Meep, on r²SCAN with the gap of HSE06 run on HgIn2S4 in Fd-3m finished: efficiency η of a metalens zone (λ = 532 nm) = 26.2 %
Meep, on r²SCAN with the gap of HSE06 run on monoclinic BaIn2O4 in P21/c, No. 14 finished: efficiency η of a metalens zone (λ = 532 nm) = 30.4 %